First-principles data

Calculations on In2B3P3As2 (R3m) with DFT (r2SCAN) yield a heat of formation of 0.01 eV per atom. With DFT (LDA), we obtain for Sc2TiInO (P4/mmm) (remark: doubtful: it includes the strain energy of another functional's geometry) a heat of formation of -1.59 eV per atom. With r2SCAN+D3(BJ), we obtain for HfSnPt2Se8 (P2/m) (-1.2% [100] uniaxial strain) (remark: without LO-TO splitting) a top zone-centre optical mode of 246 cm-1. With HSE06+D3, we obtain for boron tribromide (P63/m) (pressure: 4 GPa) a lowest optical-branch frequency at the BZ center (negative for an imaginary mode) of 46.24 cm-1. Calculations on MnNi3S4 (P-43m) ((110) plane strained biaxially by -1.5%) with DFT (r2SCAN) (remark: without LO-TO splitting) yield a top zone-centre optical mode of 441 cm-1. Calculations on BaAu2P4 (I4/mmm) with hybrid DFT (HSE06) (remark: doubtful: it includes the strain energy of another functional's geometry) yield a heat of formation of -0.40 eV per atom. Calculations on Ba2AlInO5 (Fmm2) with DFT (PBEsol) yield a heat of formation of -2.47 eV per atom. Calculations on Pt4BP (P4/mmm) with DFT (LDA) yield an average DOS within approximately ±0.2 eV of the Fermi level of 0.272 states/eV per atom. With PET-OMat-S+D3(BJ) (machine-learned potential), we obtain for ScPS2Se2 (C2) an atomic volume of 23.5 Å3/atom. With SOGGA, we obtain for zinc-blende ZnSe (F-43m) (-3% [001] uniaxial strain) a lowest optical-branch frequency at the BZ center (negative for an imaginary mode) of 212.4 cm-1. Calculations on In2Al2N3As (Pm) (-1% biaxial strain in the (001) plane) with SOGGA yield an average DOS within approximately ±0.2 eV of the Fermi level of 0.130 states/eV per atom, an E(ε) − E(0) of 2.135 meV atom⁻¹ and an avg. in-plane stress (+ = tension) of -2.153 GPa. With sX-LDA, we obtain for IrPt2Al2 (P-3m1) (at 20 GPa) an average DOS within approximately ±0.2 eV of the Fermi level of 0.147 states/eV per atom. Calculations on Rb3OI (Pm-3m) with DFT (LDA) yield a bulk modulus of 23 GPa. Calculations on AsPO4 (Cmcm) with DFT (r2SCAN) yield a ⟨ε∞⟩ of 3.369 and an orientationally averaged refractive index in the long-wavelength limit of 1.836. Calculations on BaHfS3 (Cmmm) with r2SCAN+SOC (remark: doubtful) yield an electron band mass of 0.32 m_0. With DFT (r2SCAN), we obtain for AgZn2AlS2O2 (Fmm2) a heat of formation of -1.32 eV per atom. Calculations on LaGaOSe2 (Pbcm) with DFT (PBEsol) yield an atomic volume of 19.7 Å3/atom. With PET-OMat-S (machine-learned potential), we obtain for TaNbGe (I4mm) an atomic volume of 17.4 Å3/atom. With DFT (r2SCAN), we obtain for Pt3Au2Cu (P-3m1) (-1% [1-100] uniaxial strain) a length of lattice vector a of 2.769 Å, a length of lattice vector c of 13.82 Å, a mass density of 18.75 g/cm^3, an average nearest-neighbour interatomic distance of 2.692 Å, a shortest Cu–neighbor distance in the first coordination shell of 2.615 Å and a longest Cu bond length in the first coordination shell of 2.798 Å. Calculations on Ti3InN2 (P63/mmc) with hybrid DFT (HSE06) (remark: doubtful: it includes the strain energy of another functional's geometry) yield a heat of formation of -1.37 eV per atom. Calculations on Al6Ge5 (R-3c) with hybrid DFT (HSE06) yield an atomic volume of 20.1 Å3/atom. With hybrid DFT (HSE06), we obtain for Hf3NbC2N2 (P4/mmm) an average DOS within approximately ±0.2 eV of the Fermi level of 0.244 states/eV per atom. With DFT (LDA), we obtain for β-lead(II) oxide (Pbcm) a lowest optical-branch frequency at the BZ center (negative for an imaginary mode) of 58.62 cm-1. With WC, we obtain for RbCu3TeSe (P3m1) an atomic volume of 27.5 Å3/atom.